Formula, Space group, Functional, Remark, Result, experiment
Mo₃Ge₄Si₂, "C222, orthorhombic", DFT-r2SCAN, -, ρ_calc 8.103 g/cc; mean nearest-neighbor separation 2.591 Å; lattice constant a 4.722 Å; unit-cell parameter b 8.212 Å; lattice constant c 6.707 Å; ⟨d⟩ from the Mo site to its 10 NNs 2.688 Å, -
Y₃In₂Ag, "P-3m1, trigonal", DFT-PBEsol, -, ρ_calc 6.715 g/cc; mean nearest-neighbor separation 3.141 Å; lattice constant a 5.195 Å; lattice constant c 6.393 Å; average distance between Ag and its 8 nearest neighbours 3.179 Å; average distance between In and its 8 nearest neighbours 3.190 Å, -
CrCu5, Cmmm, DFT-r2SCAN, -, ρ_calc 8.458 g/cc; mean nearest-neighbor separation 2.536 Å; lattice constant a 3.693 Å; unit-cell parameter b 10.83 Å; lattice constant c 3.631 Å; ⟨d⟩ from the Cu site to its 12 NNs 2.574 Å, -
TiN, Cm, DFT-r2SCAN, -, ρ_calc 4.865 g/cc; mean nearest-neighbor separation 2.033 Å; lattice constant a 7.126 Å; unit-cell parameter b 2.953 Å; lattice constant c 4.014 Å; conventional-cell β 90.48 deg, "TiN (face-centred cubic, Fm-3m): density = 5.4 g/cm³ (298 K)"
AuSeO₃, "P2₁/m, monoclinic", DFT-PBEsol, -, ρ_calc 8.000 g/cc; mean nearest-neighbor separation 1.856 Å; lattice constant a 5.809 Å; unit-cell parameter b 7.029 Å; lattice constant c 6.737 Å; conventional-cell β 102.1 deg, -
Mg₂HgN₂, "C2/m, monoclinic", DFT-r2SCAN, -, ρ_calc 6.188 g/cc; mean nearest-neighbor separation 2.053 Å; lattice constant a 11.87 Å; unit-cell parameter b 3.860 Å; lattice constant c 7.828 Å; conventional-cell β 123.9 deg, -
Ti₂MoIr, "Fm-3m, cubic", DFT-r2SCAN, -, ρ_calc 10.57 g/cc; mean nearest-neighbor separation 2.696 Å; lattice constant a 6.226 Å; ⟨d⟩ from the Ir site to its 8 NNs 2.696 Å, -
CsCuCdTe₂, "Cmme, orthorhombic", DFT-r2SCAN, -, ρ_calc 5.224 g/cc; mean nearest-neighbor separation 2.827 Å; lattice constant a 6.962 Å; unit-cell parameter b 15.45 Å; lattice constant c 6.668 Å; average first-shell bond length around the Te site 2.435 Å, -
LaAgAl₆, "P4/mmm, tetragonal", DFT-r2SCAN, -, ρ_calc 4.170 g/cc; mean nearest-neighbor separation 2.701 Å; lattice constant a 4.469 Å; lattice constant c 8.149 Å; ⟨d⟩ from the La site to its 16 NNs 3.444 Å, -
Mg₂PbHgTe₄, "P3m1, trigonal", DFT-HSE06, -, ρ_calc 5.385 g/cc; mean nearest-neighbor separation 2.852 Å; lattice constant a 4.630 Å; lattice constant c 16.06 Å; ⟨d⟩ from the Pb site to its 4 NNs 3.150 Å, -
Co₈SiGe₃, "Pm-3m, cubic", DFT-PBEsol, -, ρ_calc 7.936 g/cc; mean nearest-neighbor separation 2.269 Å; lattice constant a 5.315 Å; average distance between Si and its 8 nearest neighbours 2.252 Å; average distance between Ge and its 8 nearest neighbours 2.318 Å, -
Mg₂CdZnSe₃S, "Amm2, orthorhombic", DFT-r2SCAN, -, ρ_calc 4.094 g/cc; mean nearest-neighbor separation 2.466 Å; lattice constant a 4.142 Å; unit-cell parameter b 8.303 Å; lattice constant c 11.68 Å; average distance between Se and its 4 nearest neighbours 2.552 Å, -
Au2GeSe3, Imm2, DFT-r2SCAN, -, ρ_calc 7.689 g/cc; mean nearest-neighbor separation 2.459 Å; lattice constant a 4.259 Å; unit-cell parameter b 12.12 Å; lattice constant c 5.885 Å; ⟨d⟩ from the Au site to its 4 NNs 2.600 Å, -
SrPbCdO₂ICl, "Cm, monoclinic", DFT-r2SCAN, -, ρ_calc 5.818 g/cc; mean nearest-neighbor separation 2.442 Å; lattice constant a 12.28 Å; unit-cell parameter b 4.036 Å; lattice constant c 8.109 Å; conventional-cell β 121.3 deg, -
Cs₂MgGeTe₄, "I-42m, tetragonal", DFT-r2SCAN, -, ρ_calc 4.634 g/cc; mean nearest-neighbor separation 2.913 Å; lattice constant a 9.224 Å; lattice constant c 7.355 Å; ⟨d⟩ from the Cs site to its 10 NNs 3.893 Å, -
MnAl (manganese aluminum), "Cmcm, orthorhombic", DFT-r2SCAN, -, ρ_calc 4.744 g/cc; mean nearest-neighbor separation 2.537 Å; lattice constant a 2.774 Å; unit-cell parameter b 9.904 Å; lattice constant c 4.174 Å; ⟨d⟩ from the Al site to its 2 NNs 2.573 Å, "MnAl (τ (L1_0), P4/mmm): density = 5.2 g/cm³"
HfCo2B2, I4/mmm, DFT-r2SCAN, -, ρ_calc 10.56 g/cc; mean nearest-neighbor separation 2.136 Å; lattice constant a 3.437 Å; lattice constant c 8.468 Å; ⟨d⟩ from the Hf site to its 16 NNs 2.675 Å, -
Mo5RuCuAl, Pmm2, DFT-PBEsol, -, ρ_calc 9.690 g/cc; mean nearest-neighbor separation 2.494 Å; lattice constant a 4.842 Å; unit-cell parameter b 4.864 Å; lattice constant c 4.885 Å; ⟨d⟩ from the Cu site to its 12 NNs 2.718 Å, -
Ti₆ZnAl, "Pm-3, cubic", DFT-r2SCAN, -, ρ_calc 4.838 g/cc; mean nearest-neighbor separation 2.593 Å; lattice constant a 5.069 Å; ⟨d⟩ from the Al site to its 12 NNs 2.839 Å, -
PbMg₃SSe₃, "Pmm2, orthorhombic", DFT-r2SCAN, -, ρ_calc 4.069 g/cc; mean nearest-neighbor separation 2.582 Å; lattice constant a 4.234 Å; unit-cell parameter b 9.015 Å; lattice constant c 5.871 Å; ⟨d⟩ from the Mg site to its 4 NNs 2.554 Å, -
TiAg, "Pmma, orthorhombic", DFT-r2SCAN, -, ρ_calc 7.542 g/cc; mean nearest-neighbor separation 2.862 Å; lattice constant a 4.663 Å; unit-cell parameter b 2.894 Å; lattice constant c 5.082 Å; ⟨d⟩ from the Ag site to its 12 NNs 2.894 Å, -
CaPtF, R-3m, DFT-r2SCAN, -, ρ_calc 7.487 g/cc; mean nearest-neighbor separation 2.326 Å; lattice constant a 4.232 Å; lattice constant c 21.80 Å; ⟨d⟩ from the Ca site to its 4 NNs 2.505 Å, -
YZrCu₂, "Amm2, orthorhombic", DFT-r2SCAN, -, ρ_calc 6.600 g/cc; mean nearest-neighbor separation 2.717 Å; lattice constant a 4.255 Å; unit-cell parameter b 3.456 Å; lattice constant c 10.51 Å; ⟨d⟩ from the Cu site to its 9 NNs 2.809 Å, -
Ca₄MgZnO₆, "C2/m, monoclinic", DFT-r2SCAN, -, ρ_calc 3.908 g/cc; mean nearest-neighbor separation 2.276 Å; lattice constant a 16.86 Å; unit-cell parameter b 3.266 Å; lattice constant c 5.667 Å; conventional-cell β 109.5 deg, -
Hf4Ir4Bi3Sb, P-43m, DFT-r2SCAN, -, ρ_calc 14.22 g/cc; mean nearest-neighbor separation 2.752 Å; lattice constant a 6.387 Å; average distance between Sb and its 4 nearest neighbours 2.725 Å; average distance between Bi and its 4 nearest neighbours 2.779 Å, -
La₃Fe₆SiGe₂, "C2/m, monoclinic", DFT-r2SCAN, -, ρ_calc 6.617 g/cc; mean nearest-neighbor separation 2.516 Å; lattice constant a 7.232 Å; unit-cell parameter b 12.53 Å; lattice constant c 5.663 Å; conventional-cell β 115.2 deg, -
Y₆ZnAg, "I4/mmm, tetragonal", DFT-r2SCAN, -, ρ_calc 5.136 g/cc; mean nearest-neighbor separation 3.228 Å; lattice constant a 5.061 Å; lattice constant c 17.84 Å; average distance between Zn and its 8 nearest neighbours 3.111 Å; average distance between Ag and its 8 nearest neighbours 3.111 Å, -
Pt₈AgAu, "P2/m, monoclinic", DFT-PBEsol, -, ρ_calc 20.21 g/cc; mean nearest-neighbor separation 2.765 Å; lattice constant a 4.789 Å; unit-cell parameter b 2.770 Å; lattice constant c 11.66 Å; conventional-cell β 97.87 deg, -
Ca₂MgTe₃, "Cmcm, orthorhombic", DFT-r2SCAN, -, ρ_calc 3.634 g/cc; mean nearest-neighbor separation 2.900 Å; lattice constant a 15.53 Å; unit-cell parameter b 9.102 Å; lattice constant c 6.302 Å; average distance between Mg and its 4 nearest neighbours 2.910 Å, -
AgInSb, "Ima2, orthorhombic", DFT-PBEsol, -, ρ_calc 8.373 g/cc; mean nearest-neighbor separation 2.941 Å; average distance between In and its 15 nearest neighbours 3.390 Å, -
YPdSi₂, "R-3m, rhombohedral", DFT-r2SCAN, -, ρ_calc 5.770 g/cc; mean nearest-neighbor separation 2.583 Å; lattice constant a 4.068 Å; lattice constant c 15.15 Å; ⟨d⟩ from the Si site to its 3 NNs 2.459 Å, -
Ba2NiTeO6, Fm-3m, DFT-r2SCAN, not the ground state, ρ_calc 6.931 g/cc; lattice constant a 8.112 Å, -